- the reaction cyclo[C(CH2CH3)(O)CHCHCHCH]* → (EtCp)* + O* on Ru(10-15): optB88-vdW//rev-vdW-DF2 (remark: the same calculation in rev-vdW-DF2 missed its lab check) activation barrier from the adsorbed reactant 0.14 eV
- the reaction CNH* → CN* + H* on Si-terminated hexagonal MoSi2(10-11): rev-vdW-DF2 (remark: this method missed its lab check) activation barrier from the adsorbed reactant 1.18 eV
- CHCHCCCH₂CHC(a) → CCHCH₂CCCHC(a) + H(a) on the Ir(111) facet: r²SCAN+rVV10//rev-vdW-DF2 (remark: the same calculation in rev-vdW-DF2 missed its lab check) activation barrier from the adsorbed reactant 0.74 eV
- CH₂CCHC(CH₂)O(a) → CH₂C(O)CHCCH(a) + H(a) on the Mo(110) facet: r²SCAN+rVV10//rev-vdW-DF2 (remark: the same calculation in rev-vdW-DF2 missed its lab check) activation barrier from the adsorbed reactant 0.39 eV